PBEsol (partly with r²SCAN force constants) + T-matrix and Boltzmann transport gives Li<sub>i</sub> in 4H-carborundum (4H, q = +1, n<sub>def</sub> = 1×10²⁰ cm⁻³, without phonon-carrier scattering, isotropic average) (remark: the same calculation in r2SCAN missed its lab check on dopants that give free carriers; the defect's scattering is probably a little low) a phonon thermal conductivity at 300 K including only the defect's force-constant perturbation and not its mass of 349 W/(m K).